Computed values

perovskite BaZrO3, (001) film at -2% biaxial strain, space group I4/mcm, pseudocubic axes a ≤ b; PBEsol on r2SCAN+rVV10 geometries (remark: not checked against measurements); mean Born effective charge of Ba along a: 2.70 e; mean Born effective charge of Ba along b: 2.70 e; mean Born effective charge of Ba along c: 2.82 e; mean Born effective charge of Zr along a: 6.19 e; mean Born effective charge of Zr along b: 6.19 e; mean Born effective charge of Zr along c: 5.90 e
perovskite modification of BaSnO₃, pseudomorphic (001) layer, equibiaxial strain -3%, crystal symmetry I4/mcm, pseudocubic axis convention a ≤ b; PBEsol on r2SCAN+rVV10 geometries (remark: not checked against measurements); mean Born effective charge of Ba along a: 2.79 e; mean Born effective charge of Ba along b: 2.79 e; mean Born effective charge of Ba along c: 2.81 e; mean Born effective charge of Sn along a: 4.35 e; mean Born effective charge of Sn along b: 4.35 e; mean Born effective charge of Sn along c: 4.49 e